Computed values

Sc-doped polar orthorhombic (Pca2_1) HfO2 with Sc on 6.25% of cation sites, compensating vacancies on 1.56% and uncompensated vacancies on 3.12% of the O sites, zero external stress, random alloy modelled by one Hf30Sc2O61 SQS
functional: PBEsol
remark: not checked against measurements
lattice constant a: 5.219 Å
lattice constant b: 5.012 Å
lattice constant c: 5.037 Å

short-circuited Mo(110)/Pca2_1-HfO2(001)/Mo(110) heterostructure, 6 cation planes thick, bcc Mo strained to fit the film, abrupt single-domain model, polarization counted from cubic fluorite, at the interface that the polarization points toward
functional: r2SCAN+rVV10
remark: not checked against measurements
distance from the film's outermost cations to the electrode's first plane: 2.57 Å
buckling of the electrode's first plane: 0.39 Å
Bader charge of the nearer half of the electrode: -0.27 e/nm²
mean Bader charge of the film's outermost O: -1.26 e
greatest height of the film's O beyond its outermost cations: 0.85 Å